According to rev-vdW-DF2//r2SCAN+rVV10, the reaction Ru(tmm)(CO)3 → Ru(tmm)(CO)2* + CO* (Ru(tmm)(CO)3 = tricarbonyl(trimethylenemethane)ruthenium) at a full inhibitor layer of ethanol (bound by EtOH → C2H5O* + ½ H2; 5.7 per nm²) on bare Ru(0001) slab (simulation cell cross-section 1.57 nm²) (remark: not checked against measurements; the inhibitors move aside, over an unknown barrier) has an energy of the adsorbed products relative to the separated reactants of -1.14 eV.
At the rev-vdW-DF2 level, the reaction Mo(cyclo[CCHCHCHCH])(Cp)* → Mo(Cp)* + cyclo[CCHCHCHCH]* on Mo(321) (remark: this method puts whole depositions too far uphill) shows an energy change of the surface reaction, each species adsorbed on its own of -0.18 eV.
According to HSE06-D3(BJ)//r2SCAN+rVV10, the reaction O-H* + InCp → O-In* + CpH (InCp = (cyclopentadienyl)indium) on amorphous SiO2 with 4.1 OH per nm² (1.45 nm² cell) (remark: not checked against measurements; one patch of a glass that a learned potential made; the slab has a lower form) has an energy of the adsorbed products relative to the separated reactants of -0.71 eV, a net reaction energy with reactants and products at infinite separation of -0.11 eV and an energy of desorption of the volatile product of 0.60 eV.
According to RPBE//rev-vdW-DF2, the surface step AlH₃(N(CH₃)₃)* → AlH₂(N(CH₃)₃)* + H* on the Rh(111) surface (remark: this method puts whole depositions too far uphill) has an energy change of the surface reaction, each species adsorbed on its own of -0.09 eV.
At the rev-vdW-DF2 level, CH₂CH* dissociation to C₂H₂* + H* on the CoSi(100) surface exposing both Co and Si (remark: not checked against measurements) shows an energy change of the surface reaction, each species adsorbed on its own of 0.82 eV.
According to RPBE//rev-vdW-DF2, CH₂NH₂* dissociation to CH₂NH* + H* on the RhAl(110) surface exposing both Al and Rh (remark: not checked against measurements) has an energy change of the surface reaction, each species adsorbed on its own of 0.12 eV.